DFT results

Zr₄SnPN₂ (P6̄m2, #187); DFT-PBEsol; average DOS within approximately ±0.2 eV of the Fermi level 0.340 states/eV per atom; Voigt–Reuss–Hill shear modulus 96.76 GPa; Young's modulus E in the Hill approximation 244.0 GPa; single-crystal elastic constant C11 270.6 GPa; single-crystal elastic constant C12 107.8 GPa; single-crystal elastic constant C13 118.3 GPa
MgSc₂Cd (Fm3̄m, #225), with the lattice vectors of MgSc₂In; HSE03; average DOS within approximately ±0.2 eV of the Fermi level 0.785 states/eV per atom; ⟨vF⟩ 3.146 10⁵ m/s
RuSi (Pnma, #62); DFT-PBEsol; average DOS within approximately ±0.2 eV of the Fermi level 0.643 states/eV per atom; ΔE relative to the CsCl-type structure 102.6 meV atom⁻¹
Sc₂RuNi (Fm3̄m, #225); DFT-HSE06; average DOS within approximately ±0.2 eV of the Fermi level 0.283 states/eV per atom; ⟨vF⟩ 5.643 10⁵ m/s
InSnSb (P63mc); DFT-PBEsol (remark: doubtful); average DOS within approximately ±0.2 eV of the Fermi level 0.423 states/eV per atom
γ-FeSi₂, +1% (111) biaxial strain, out-of-plane dimension fixed; r2SCAN-L; average DOS within approximately ±0.2 eV of the Fermi level 0.904 states/eV per atom; ⟨vF⟩ 3.955 10⁵ m/s; strain energy 2.730 meV atom⁻¹; average in-plane stress (σxx + σyy)/2 (tensile > 0) 3.741 GPa
ScAlSi (I4₁md, #109); r2SCAN+SOC; average DOS within approximately ±0.2 eV of the Fermi level 0.176 states/eV per atom
LaAuSi₂ (R3̄m, #166); vdW-DF3-opt1; average DOS within approximately ±0.2 eV of the Fermi level 0.205 states/eV per atom; ⟨vF⟩ 4.844 10⁵ m/s